DFT results

According to r2SCAN + harmonic transition-state theory, an interfacial Si dangling bond with two Si and one Ge neighbours at SiO₂ on Si₀.₇₅Ge₀.₂₅(110) coherently strained to Si (0.8 Å into the Si0.75Ge0.25 from interface 2, total charge +1, reaction: Si-H + H in a bond of the channel → bare Si + H2) (remark: one path at one site in one model; only H's modes are counted; no tunnelling; the same calculation in HSE06 missed its lab check) has a kinetic isotope effect on the reverse rate constant, kH/kD, at 125 °C of 2.7 and a kinetic isotope effect on the reverse rate constant, kH/kD, at 400 °C of 2.2. According to r2SCAN + harmonic transition-state theory, a silicon dangling bond with one oxygen and two silicon neighbors close to the interface of a HfO₂/SiO₂ bilayer on Si(001) (model 2) (0.5 Å into the Si from interface 1, the upper (001) face of Si against SiO2, total charge 0, reaction: Si• + HF → Si-F + H) (remark: one path at one site in one model; the released atom ends up bonded, not free; only H's modes are counted, with one too many at the saddle; no tunnelling; not checked against measurements) has a kinetic isotope effect on the reverse rate constant, kH/kD, at 125 °C of 1.3 and a kinetic isotope effect on the reverse rate constant, kH/kD, at 400 °C of 1.1. At the r2SCAN + harmonic transition-state theory level, Ge_2Si≡Ge• near SiO₂ on relaxed Si₀.₂₅Ge₀.₇₅(001) (0.5 Å into the Si0.25Ge0.75 from interface 2, total charge 0, reaction: Ge-H → bare Ge + H in a nearby bond) (remark: one path at one site in one model; more than one step, with one saddle converged; only H's modes are counted; no tunnelling; the same calculation in HSE06 missed its lab check) shows a kinetic isotope effect on the reverse rate constant, kH/kD, at 125 °C of 1.6 and a kinetic isotope effect on the reverse rate constant, kH/kD, at 400 °C of 1.5. According to r2SCAN + harmonic transition-state theory, a Ge3≡Ge• dangling bond near the SiO₂/Ge(001) interface (1.1 Å into the Ge from interface 2, total charge +1, reaction: Ge-H → bare Ge + H in a nearby bond) (remark: one path at one site in one model; the products have a lower arrangement; a carrier stays in the bands, so the reacting atoms have another charge; only H's modes are counted; no tunnelling; not checked against measurements) has a kinetic isotope effect on the reverse rate constant, kH/kD, at 125 °C of 1.7 and a kinetic isotope effect on the reverse rate constant, kH/kD, at 400 °C of 1.5. At the r2SCAN + harmonic transition-state theory level, an undercoordinated In with one dangling bond, two bonds to P and one to O near the interface of Al₂O₃-capped, In-terminated InP(001) (0.4 Å into the InP from interface 2, the lower cation-terminated (001) face of InP against Al2O3, total charge 0, reaction: In• + NH3 → In-NH2 + H) (remark: one path at one site in one model; the released atom ends up bonded, not free; only H's modes are counted, with one too many at the saddle; no tunnelling; not checked against measurements) shows a kinetic isotope effect on the reverse rate constant, kH/kD, at 125 °C of 1.3 and a kinetic isotope effect on the reverse rate constant, kH/kD, at 400 °C of 1.1.